Computed values

Calculations on Mg_{Sc} in B-type scandium sesquioxide (on the 4i (0.47, 0, 0.18) site) with r2SCAN with HSE06 band edges yield an E_ZPL (electron capture, initial charge 0) of 4.42 eV, a lattice reorganization energy λ (e⁻ capture, initial q = 0) of 1.28 eV, a mean phonon energy Eph for capture of an electron by the 0 charge state of 61 meV, a lower limit of the Huang-Rhys parameter for electron capture at q = 0 of 21.0, a configuration-coordinate crossing-point barrier for electron capture by the 0 charge state of 1.91 eV and an emission maximum assuming radiative electron capture by a center of charge 0 of 3.13 eV.
With r2SCAN with HSE06 band edges, we obtain for Cl_{O} in pseudowollastonite-type barium metagermanate (C2/c) (crystallographic site 8f, atomic coordinates (0.22, 0.41, 0.39)) a ZPL position for hole capture by a center of charge -1 of 2.90 eV, a relaxation energy for hole capture in charge state -1 of 1.34 eV, a mean phonon energy of the q → q + 1 hole-capture transition with q = -1 of 45 meV, a S (Huang–Rhys, lower bound) for h⁺ capture at q = -1 of 29.8, a crossing-point barrier for nonradiative multiphonon hole capture by the center in charge state -1 of 0.45 eV and an Eem (radiative h⁺ capture, initial charge -1) of 1.56 eV.
With r2SCAN+rVV10 with HSE06 band edges, we obtain for v_{Te} in In2ZnTe3Se (P1) (Wyckoff position 1a (0.64, 0.14, 0.26)) a ZPL position for hole capture by a center of charge -2 of 1.30 eV, a relaxation energy for hole capture in charge state -2 of 0.20 eV, a mean phonon energy of the q → q + 1 hole-capture transition with q = -2 of 17 meV, a crossing-point barrier for nonradiative multiphonon hole capture by the center in charge state -2 of 1.51 eV, an Eem (radiative h⁺ capture, initial charge -2) of 1.10 eV and a PL band width W(300 K) for hole capture by the -2 state of 0.24 eV.
With r2SCAN+rVV10 with HSE06 band edges, we obtain for Te_{Se} in In2Ba4Te2Se5 (P4/mbm) (Wyck. 8k, x/a = 0.34, y/b = 0.84, z/c = 0.2) (remark: further charges may be stable) an E_ZPL (electron capture, initial charge +1) of 2.36 eV, a lattice reorganization energy λ (e⁻ capture, initial q = +1) of 0.46 eV, a mean phonon energy Eph for capture of an electron by the +1 charge state of 14 meV, a lower limit of the Huang-Rhys parameter for electron capture at q = +1 of 33.8, a configuration-coordinate crossing-point barrier for electron capture by the +1 charge state of 1.96 eV and an emission maximum assuming radiative electron capture by a center of charge +1 of 1.90 eV.
With r2SCAN with HSE06 band edges, we obtain for Mg_{La} in triclinic W2La2O9 (on the 2i (0.34, 0.85, 0.74) site) (remark: further charges may be stable) an E_ZPL (electron capture, initial charge 0) of 3.27 eV, a lattice reorganization energy λ (e⁻ capture, initial q = 0) of 1.35 eV, a mean phonon energy Eph for capture of an electron by the 0 charge state of 46 meV, a lower limit of the Huang-Rhys parameter for electron capture at q = 0 of 29.4, a configuration-coordinate crossing-point barrier for electron capture by the 0 charge state of 0.68 eV and an emission maximum assuming radiative electron capture by a center of charge 0 of 1.92 eV.
With r2SCAN with HSE06 band edges, we obtain for N_{i} in dilithium cyanamide (I4/mmm) a ZPL position for hole capture by a center of charge 0 of 2.61 eV, a relaxation energy for hole capture in charge state 0 of 0.92 eV, a mean phonon energy of the q → q + 1 hole-capture transition with q = 0 of 137 meV, a S (Huang–Rhys, lower bound) for h⁺ capture at q = 0 of 6.7, a crossing-point barrier for nonradiative multiphonon hole capture by the center in charge state 0 of 0.78 eV and an Eem (radiative h⁺ capture, initial charge 0) of 1.69 eV.
With r2SCAN with HSE06 band edges, we obtain for Tb_{Ca} in HfBi2CaO6 (R3) a ZPL position for hole capture by a center of charge -1 of 3.11 eV, a relaxation energy for hole capture in charge state -1 of 0.87 eV, a mean phonon energy of the q → q + 1 hole-capture transition with q = -1 of 43 meV, a S (Huang–Rhys, lower bound) for h⁺ capture at q = -1 of 20.5, a crossing-point barrier for nonradiative multiphonon hole capture by the center in charge state -1 of 1.44 eV and an Eem (radiative h⁺ capture, initial charge -1) of 2.24 eV.
With DD-RSH-CAM, we obtain for interstitial C in 2H-WS2 (P63/mmc) an E_ZPL (electron capture, initial charge 0) of 0.82 eV, a lattice reorganization energy λ (e⁻ capture, initial q = 0) of 0.49 eV, a mean phonon energy Eph for capture of an electron by the 0 charge state of 26 meV, a lower limit of the Huang-Rhys parameter for electron capture at q = 0 of 18.6 and a configuration-coordinate crossing-point barrier for electron capture by the 0 charge state of 0.06 eV.